Computed values

formula	symmetry	case	theory	remark	result
low-cristobalite SiO2(101) carrying 4.9 single silanol (≡Si–OH) sites per nm²	-	etch step (*O)3Si(CF3) + HCl(g) → (*O)3SiCl + CHF3(g) (HCl replacing CF3), 1.63 nm² surface cell	transition-state theory on HSE06-D3(BJ)//r2SCAN+rVV10	r2SCAN+rVV10 missed its lab check on barriers	log10 of the rate of passage through the TS in s⁻¹ per free site from the gas-phase reactant at 1 Torr and 25 °C -37.6; log10 of the rate of passage through the TS in s⁻¹ per free site from the gas-phase reactant at 1 Torr and 250 °C -20.2; log10 of the rate of passage through the TS in s⁻¹ per free site from the gas-phase reactant at 1 Torr and 600 °C -10.8; common logarithm of the rate coefficient in s⁻¹ for crossing the barrier from the adsorbed state at 25 °C -32.5; common logarithm of the rate coefficient in s⁻¹ for crossing the barrier from the adsorbed state at 250 °C -13.2; common logarithm of the rate coefficient in s⁻¹ for crossing the barrier from the adsorbed state at 600 °C -3.0
adsorbate-free Si(100) with buckled Si-Si dimers in a p(2×2) arrangement	-	surface Si atom (bonded to 2 Si, and to O of the adsorbate; 0.5 Å below the adsorbate-free surface's top heavy atom) beside reacted N2O (split into N2 (with no bond to the surface) and O (on Si)), adsorbed at an areal density of 0.85/nm²	r2SCAN on r2SCAN+rVV10 geometries	other products may be lower; less sure, as electrons probably drifted into a level that the hole pulls down	q_Bader(Si) with the core hole (hole charge included) 0.10 e
non-crystalline InGaZnO4 formed by cooling at 270 kelvin per picosecond	-	Zn atom (neighbours O at 1.93, 1.97 and 1.98 Å; nearest metal Ga at 2.93 Å; 1.94 Å from the defect) at an O vacancy (charge +1; the missing O was bonded to 1 In and 2 Zn; nearest metals Zn at 1.9 Å, Zn at 2.0 Å, In at 2.7 Å, Ga at 3.6 Å and Zn at 3.6 Å)	LAK on r2SCAN geometries	not checked against measurements; a learned potential made the glass; the isotropic part lacks core polarization; this form is never the stable one in HSE06	zinc-67 isotropic hyperfine constant 244 MHz; smallest-magnitude ⁶⁷Zn A-tensor principal component 234 MHz; principal value of A(⁶⁷Zn) with the second-largest magnitude 236 MHz; largest-magnitude principal value of the ⁶⁷Zn hyperfine tensor 261 MHz
amorphous Si3N4 with 4.3 NH2 and 4.3 NH per nm²	-	reaction N-H* + TiBr4 → N-TiBr3* + HBr, 1.16 nm² cell, gas at 10 Pa	transition-state theory on rev-vdW-DF2//r2SCAN+rVV10	this method missed its lab check on sticking probabilities; its edge-sharing tetrahedra may be unusually reactive; one patch of a glass that a learned potential made; the saddle may be that of another motion; the slab has a lower form	log10 of the probability of reaction per gas-surface collision at 250 °C -0.7
Ru	P63/mmc, no. 194	free-standing 0.64 nm thick (0001) film, d = 3 ML, current parallel to [1-100], T = 300 K	RPBE on rescaled r2SCAN geometries	not checked against measurements	ballistic conductance per unit width at E − EF = -0.2 eV 11.4 G₀/nm; ballistic conductance per unit width at E − EF = -0.1 eV 11.8 G₀/nm; ballistic conductance per unit width at E − EF = +0.1 eV 13.3 G₀/nm; ballistic conductance per unit width at E − EF = +0.2 eV 13.8 G₀/nm
monoclinic HfO2	-	Ru_i defect, charge +2, spin 1, about Ci symmetry, nucleus: O with 4 Hf at 2.18 to 2.29 Å, 2.64 Å from the atom with the most spin, mean of 2 alike	DD-PBE0 on HSE06 geometries	the ground state is unsure	isotropic ¹⁷O HFCC -21.4 MHz; ¹⁷O anisotropic HFCC A_aniso (A∥ = A_iso + 2A_aniso) -5.11 MHz; Voronoi spin population of the atom 0.069 electrons
BH3 on Mo(110) with 23.2 preadsorbed B atoms per nm²	-	surface cell area 1.12 nm²	rev-vdW-DF2	this method missed its lab check on clean surfaces	E_ads (negative if bound) -2.00 eV; adsorption energy difference from the bare surface (positive if weaker) 0.97 eV
gas-phase dissociative electron attachment e⁻ + Si(NH2)(OMe)3 → Si(OMe)3⁻ + NH2	-	-	ωB97M-V//ωB97X-D3(BJ)	not checked against measurements	0 K thermochemical limit for the reaction 3.48 eV